Calculated properties

With LDA, we obtain for orthorhombic TiMoN2 (Pmm2, No. 25) (under biaxial strain of -1% in the (100) plane) (remark: doubtful) a mean density of states in a window of roughly ±0.2 eV centred on E_F of 0.074 states/eV per atom. Calculations on orthorhombic PtNiGeSi (Pmn2_1, No. 31) with LAK yield a mean density of states in a window of roughly ±0.2 eV centred on E_F of 0.240 states/eV per atom.